{"formula": "(0001)-oriented rhombohedral PtTe surface", "sg": "#166", "xc": "r2SCAN+rVV10", "work function [eV]": 4.77}